{"formula": "Mg3ZnO4", "sg": "No. 47", "case": "-3% strain along [100], no Poisson relaxation", "xc": "HSE06@PBE", "computed band gap [eV]": 5.17}
{"formula": "CoTiO2Br2", "case": "sheet", "xc": "RPBE", "largest spin moment on one atom [μB]": 2.430}
{"formula": "Y3FeIr5", "sg": "No. 148", "xc": "PBE", "largest spin moment on one atom [μB]": 2.850}
{"formula": "MgCd2Se2Te", "sg": "P3m1", "xc": "PBE+D3", "hole mass (harmonic mean over directions) [m_e]": 0.268}